Relaxed structures from a DFT study of a Si dangling bond (backed by two O and one Si) near the interface of SiO2 on Si0.75Ge0.25(110) strained to Si

They can include metastable forms and reference structures, such as a clean host or a free molecule. Learned potentials proposed many of the starting structures, and made any amorphous part.

A reaction's end (ClGe24H7O73Si128), relaxed in HSE06:
233
Lattice="10.8886 0 0 0 11.5491 0 -0.1192 0.8476 31.2664" pbc="T T T"
Si 1.499 4.071 0.594
Si 7.967 6.082 0.65
Si 1.511 0.327 0.655
Si 7.937 2.165 0.663
Si 2.843 6.029 0.687
Si 1.464 7.904 0.663
Si 2.732 9.881 0.729
Si 2.913 2.204 0.822
Si 8.061 9.945 0.813
Si 6.624 0.227 0.874
Si 6.689 4.138 0.857
Si 6.709 8.035 0.857
Si 0.003 0.303 2.519
Si 9.497 2.201 2.477
Si 0.013 4.121 2.487
Si 9.496 6.025 2.477
Ge 0.013 7.953 2.577
Si 9.537 9.927 2.621
Si 4.02 6.045 2.716
Si 3.99 9.905 2.712
Si 5.351 0.244 2.805
Si 4.064 2.18 2.82
Ge 5.407 4.129 2.828
Ge 5.39 7.992 2.806
Si 1.236 0.268 4.549
Si 8.159 2.192 4.473
Si 1.286 4.162 4.503
Si 8.204 6.045 4.499
Si 6.79 0.286 4.628
Si 2.667 6.048 4.607
Si 1.299 7.943 4.613
Ge 2.643 9.901 4.647
Ge 8.187 9.901 4.604
Ge 2.609 2.198 4.657
Si 6.864 4.132 4.669
Si 6.826 7.942 4.678
Si 10.85 0.241 6.509
Ge 9.468 2.167 6.479
Ge -0.021 4.151 6.499
Si 4.085 6.042 6.5
Si 9.5 6.09 6.464
Si -0.024 7.979 6.547
Si 5.46 0.255 6.561
Ge 4.08 2.206 6.593
Si 5.472 4.145 6.554
Si 5.435 7.97 6.572
Si 4.086 9.897 6.565
Si 9.515 9.886 6.578
Ge 8.123 6.062 8.415
Ge 1.349 0.264 8.464
Si 6.795 0.263 8.482
Si 2.703 2.22 8.528
Si 8.125 2.187 8.46
Si 1.339 4.105 8.474
Si 6.777 4.099 8.484
Ge 2.72 6.05 8.464
Si 1.342 7.996 8.464
Si 6.75 8.007 8.521
Si 2.742 9.871 8.496
Si 8.147 9.896 8.488
Si 9.493 2.185 10.377
Si -0.011 4.083 10.393
Ge 5.418 4.122 10.444
Si 4.083 6.086 10.415
Ge 9.548 6.062 10.384
Si 0.021 8.021 10.411
Si 9.517 9.898 10.397
Si -0.033 11.817 10.424
Ge 5.407 11.812 10.431
Si 4.014 2.2 10.454
Si 5.434 7.986 10.472
Si 4.04 9.858 10.459
Si 8.136 2.19 12.298
Si 1.325 4.1 12.324
Ge 2.68 6.066 12.333
Si 1.352 11.799 12.336
Si 2.677 2.185 12.375
Si 6.788 4.091 12.391
Ge 8.138 6.053 12.368
Si 1.313 8.022 12.377
Si 6.747 7.991 12.426
Si 2.715 9.896 12.402
Ge 8.166 9.897 12.367
Si 6.781 11.833 12.381
Ge 9.534 2.213 14.218
Si 4.059 2.168 14.273
Si 5.426 4.068 14.297
Si 0.015 4.153 14.26
Ge 4.108 6.067 14.31
Si 9.54 6.065 14.284
Si -0.02 7.981 14.316
Ge 0.024 11.775 14.322
Si 5.418 11.826 14.291
Si 5.436 8.034 14.389
Si 4.04 9.918 14.37
Si 9.491 9.861 14.351
Si 1.469 4.092 16.102
Si 2.789 2.163 16.231
Ge 8.21 2.186 16.228
Si 6.758 4.082 16.212
Si 2.73 6.031 16.238
Ge 8.089 6.048 16.173
Si 8.074 9.915 16.225
Si 6.758 11.829 16.212
Ge 1.316 7.976 16.316
Si 1.362 11.849 16.307
Si 6.7 8.017 16.389
Si 2.718 9.927 16.351
Si 0.211 4.169 18.017
Si 9.545 5.928 18.02
Si 9.672 2.322 18.132
Si 9.404 9.991 18.125
Si 4.136 2.179 18.173
Si 5.472 4.098 18.172
Si 4.06 5.968 18.159
Si 10.638 7.995 18.156
Si -0.024 11.822 18.23
Si 5.471 11.796 18.173
Si 5.272 7.945 18.363
Si 4.008 9.992 18.354
O 8.634 5.498 19.331
H 3.228 2.177 19.355
O 8.655 2.751 19.357
O 1.121 4.231 19.405
O 6.412 4.106 19.532
O 3.178 5.89 19.541
O 8.53 10.101 19.523
O 6.442 11.718 19.501
O 0.87 11.628 19.598
O 3.165 10.358 19.734
O 6.027 7.665 19.821
Si 7.983 4.125 19.892
Si 1.924 5.286 20.341
Si 0.279 7.941 20.405
Si 7.429 10.847 20.431
Si 1.787 10.68 20.54
O 0.955 6.501 20.735
O 1.119 9.251 20.85
H 9.863 7.977 21.09
Si 6.066 8.203 21.34
O 6.654 9.706 21.275
O 8.264 4.122 21.458
O 8.091 11.874 21.486
O 2.437 4.562 21.682
O 4.602 8.28 22.039
O 1.929 11.444 21.953
O 6.927 7.217 22.321
O 3.013 2.135 22.524
O 4.904 3.97 22.535
Si 3.305 3.71 22.717
O 6.59 2.009 22.922
Si 8.674 4.578 22.923
Si 7.682 0.829 22.965
O 9.12 6.153 22.999
Si 2.054 0.992 23.138
H 10.766 6.72 23.284
Cl 0.875 7.535 23.42
Si 6.041 3.387 23.542
O 9.923 3.725 23.457
Si 8.039 7.278 23.51
O 0.668 1.679 23.626
Si 4.421 8.387 23.647
O 8.381 8.863 23.664
O 6.991 11.169 23.748
O 8.993 1.287 23.759
O 7.309 4.37 23.776
O 3.206 9.359 24.024
Si 10.178 2.288 24.174
O 4.068 6.92 24.248
O 2.93 4.059 24.263
O 5.811 8.939 24.285
Si 7.215 9.738 24.415
O 2.723 11.86 24.452
H 0.44 9.377 24.636
O 5.32 3.201 24.984
O 0.82 10.195 24.971
Si 2.422 10.368 25.023
O 7.838 6.84 25.069
Si 3.914 3.793 25.534
O 10.092 2.531 25.78
Si 3.639 6.692 25.798
O 2.048 6.839 26.037
O 7.607 9.987 25.958
O 10.297 7.111 26.2
O 9.034 4.867 26.348
O 4.122 5.223 26.269
Si 8.807 6.465 26.321
H 6.613 0.735 26.476
O 3.264 2.719 26.528
O 2.947 10.109 26.537
O 4.385 7.864 26.605
Si 9.454 3.433 26.964
Si 0.801 7.04 27.028
Si 6.784 10.931 27.003
Si 4.102 9.288 27.318
O 5.371 10.244 27.27
O 8.134 2.793 27.66
O 8.112 7.042 27.653
O 1.399 1.343 27.822
O 1.018 8.375 27.89
Si 2.661 2.333 27.96
O 0.79 5.852 28.097
O 10.493 3.593 28.193
O 7.527 10.97 28.431
O 9.904 12.079 28.595
O 2.175 3.689 28.705
O 9.7 9.481 28.735
O 3.755 1.546 28.857
Si 0.768 4.466 28.883
O 3.854 8.877 28.867
Si 7.471 3.361 29.026
O 7.412 4.957 28.958
Si 7.422 6.553 29.021
Si 0.576 12.161 28.997
O 5.945 2.87 29.121
O 5.909 7.126 29.112
Si 0.372 9.229 29.077
Si 8.958 10.868 29.112
O 1.137 10.653 29.167
Si 4.804 2.101 29.948
Si 4.758 7.978 29.87
O 8.321 2.917 30.342
O 8.311 6.997 30.312
O 0.707 1.365 30.424
O 0.517 4.758 30.451
O 0.49 8.542 30.531
O 3.77 6.974 30.67
O 8.846 10.938 30.715
O 5.505 0.935 30.815
O 3.991 3.079 30.945
O 5.51 8.985 30.881
H 3.565 10.75 30.863
H 5.596 5.029 31.008

A reaction's end (ClGe24H7O73Si128), relaxed in HSE06:
233
Lattice="10.8886 0 0 0 11.5491 0 -0.1192 0.8476 31.2664" pbc="T T T"
Si 1.494 0.306 0.641
Si 1.489 4.078 0.556
Si 7.953 6.066 0.642
Si 1.453 7.888 0.648
Si 7.927 2.148 0.66
Si 2.84 6.017 0.701
Si 2.722 9.865 0.72
Si 2.89 2.195 0.791
Si 6.696 8.021 0.84
Si 8.053 9.929 0.818
Si 6.615 0.211 0.875
Si 6.68 4.121 0.857
Si -0.002 0.293 2.515
Si 9.492 2.191 2.47
Si 0.007 4.112 2.462
Si 9.489 6.017 2.467
Ge 0.011 7.943 2.573
Si 9.533 9.916 2.622
Si 4.017 6.042 2.726
Si 3.984 9.897 2.704
Si 5.338 0.241 2.801
Si 4.043 2.176 2.798
Ge 5.396 4.12 2.826
Ge 5.389 7.987 2.799
Si 1.237 0.264 4.544
Si 8.159 2.189 4.469
Si 1.284 4.159 4.487
Si 8.203 6.041 4.494
Si 6.786 0.285 4.622
Ge 2.608 2.196 4.65
Si 2.666 6.044 4.614
Si 1.299 7.939 4.613
Ge 2.644 9.897 4.645
Ge 8.186 9.9 4.605
Si 6.862 4.128 4.664
Si 6.827 7.94 4.672
Si 10.856 0.243 6.507
Ge 9.474 2.169 6.474
Ge -0.015 4.152 6.49
Si 4.09 6.043 6.504
Si 9.504 6.091 6.459
Si 5.466 0.257 6.561
Ge 4.085 2.209 6.585
Si 5.479 4.147 6.556
Si -0.02 7.981 6.551
Si 5.441 7.971 6.57
Si 4.092 9.898 6.562
Si 9.52 9.888 6.577
Ge 8.137 6.069 8.415
Ge 1.36 0.271 8.461
Si 6.808 0.269 8.481
Si 2.714 2.227 8.523
Si 8.139 2.194 8.46
Si 1.348 4.112 8.47
Si 6.79 4.106 8.485
Ge 2.73 6.056 8.47
Si 1.351 8.002 8.472
Si 6.763 8.013 8.518
Si 2.753 9.877 8.497
Si 8.16 9.902 8.491
Si 4.032 2.211 10.449
Si 9.508 2.196 10.378
Si 0.008 4.094 10.397
Ge 5.437 4.134 10.448
Si 4.102 6.099 10.418
Ge 9.567 6.074 10.384
Si 0.042 8.032 10.43
Si 9.534 9.908 10.4
Si -0.016 11.828 10.426
Ge 5.424 11.823 10.432
Si 5.452 7.998 10.471
Si 4.057 9.869 10.459
Si 8.154 2.207 12.301
Si 1.356 4.121 12.325
Ge 2.712 6.083 12.342
Si 1.377 11.815 12.334
Si 2.705 2.2 12.373
Si 6.808 4.111 12.397
Ge 8.162 6.071 12.37
Si 1.343 8.037 12.402
Si 6.764 8.005 12.429
Si 2.742 9.914 12.409
Ge 8.185 9.909 12.369
Si 6.801 11.846 12.383
Ge 9.579 2.245 14.202
Si 4.096 2.188 14.269
Si 5.458 4.092 14.314
Si 0.048 4.184 14.261
Ge 4.125 6.087 14.333
Si 9.568 6.092 14.285
Si 9.523 9.87 14.346
Ge 0.047 11.792 14.315
Si 5.457 11.842 14.306
Si 0.018 7.999 14.354
Si 5.458 8.052 14.397
Si 4.064 9.936 14.383
Si 1.487 4.109 16.116
Si 2.81 2.186 16.209
Ge 8.291 2.235 16.224
Si 6.806 4.114 16.226
Ge 8.117 6.096 16.173
Si 8.125 9.92 16.227
Si 6.868 11.876 16.185
Si 2.737 6.053 16.263
Si 1.394 11.866 16.29
Ge 1.314 7.998 16.403
Si 6.712 8.049 16.403
Si 2.741 9.946 16.37
Si 0.228 4.179 18.036
Si 9.556 5.911 18.029
Si 4.167 2.21 18.128
Si 9.433 10.008 18.149
Si 5.58 11.887 18.112
Si 9.725 2.304 18.162
Si 5.497 4.123 18.172
Si 4.071 5.991 18.179
Si 0.041 11.802 18.224
Si 10.632 7.983 18.299
Si 4.128 10.11 18.302
Si 5.258 7.987 18.374
H 3.277 2.187 19.324
O 8.625 5.399 19.291
O 8.677 2.677 19.378
O 6.416 4.038 19.545
O 1.073 4.33 19.455
O 8.515 10.22 19.497
O 6.446 11.817 19.511
O 3.19 5.889 19.564
O 0.945 11.529 19.572
O 3.463 10.776 19.684
O 5.949 7.666 19.847
Si 7.987 4.046 19.904
H 8.393 7.315 20.149
H 8.555 8.038 20.172
Si 1.956 5.297 20.403
Si 7.408 10.913 20.436
Si 0.656 8.037 20.458
O 1.841 9.124 20.5
Si 2.041 10.733 20.458
O 1.097 6.562 20.942
O 6.638 9.735 21.234
Si 6.038 8.238 21.35
O 8.268 4.094 21.466
O 8.06 11.895 21.535
O 2.448 4.469 21.679
Cl 10.315 8.814 21.902
O 1.933 11.374 21.935
O 4.572 8.335 22.039
O 6.871 7.256 22.354
O 3.016 2.05 22.565
O 4.885 3.925 22.561
Si 3.297 3.632 22.737
Si 8.668 4.58 22.932
Si 7.644 0.812 23.023
O 6.546 1.982 22.996
O 9.073 6.151 23.004
Si 2.011 0.923 23.134
O 9.906 3.702 23.462
Si 7.998 7.252 23.536
O 0.616 1.626 23.573
Si 6.025 3.381 23.586
Si 4.366 8.371 23.643
O 8.955 1.265 23.822
O 7.301 4.349 23.78
O 8.29 8.838 23.785
O 6.948 11.145 23.786
O 3.096 9.273 24.008
Si 10.157 2.269 24.177
O 4.055 6.88 24.212
O 2.885 3.995 24.266
O 5.704 8.965 24.342
H 0.322 9.509 24.29
Si 7.123 9.725 24.49
O 2.574 11.745 24.467
O 5.299 3.248 25.034
Si 2.311 10.244 25.034
O 7.744 6.771 25.079
O 0.733 9.905 25.061
Si 3.857 3.778 25.553
Si 3.548 6.688 25.744
O 10.118 2.515 25.785
O 1.948 6.919 25.85
O 7.505 9.99 26.03
O 10.226 7.092 26.127
O 9.008 4.83 26.345
O 3.967 5.221 26.279
Si 8.755 6.423 26.299
O 3.243 2.671 26.533
O 2.858 10.055 26.547
H 6.494 0.729 26.573
O 4.292 7.832 26.595
Si 0.745 7.033 26.918
Si 9.45 3.407 26.964
Si 6.684 10.92 27.081
Si 4.016 9.242 27.335
O 5.275 10.216 27.337
O 8.133 2.757 27.658
O 8.097 7.005 27.65
O 1.373 1.302 27.822
O 0.843 5.78 27.917
O 0.945 8.309 27.874
Si 2.639 2.286 27.965
O 10.475 3.584 28.205
O 7.463 10.947 28.492
O 9.868 12.038 28.58
O 2.163 3.643 28.711
O 9.647 9.443 28.747
Si 0.779 4.47 28.826
O 3.734 1.502 28.864
O 7.376 4.923 28.948
O 3.783 8.806 28.881
Si 7.457 3.328 29.016
Si 7.399 6.521 29.012
Si 0.54 12.115 28.986
O 5.935 2.821 29.106
O 5.889 7.103 29.099
Si 0.324 9.179 29.062
O 1.096 10.602 29.139
Si 8.92 10.838 29.123
Si 4.791 2.069 29.943
Si 4.738 7.943 29.871
O 8.307 2.899 30.339
O 8.291 6.962 30.303
O 0.671 1.313 30.416
O 0.543 4.846 30.383
O 0.471 8.508 30.524
O 3.784 6.932 30.699
O 8.85 10.926 30.728
O 5.49 0.911 30.822
O 3.984 3.061 30.931
O 5.495 8.969 30.863
H 3.553 10.736 30.853
H 5.588 5.007 31.007
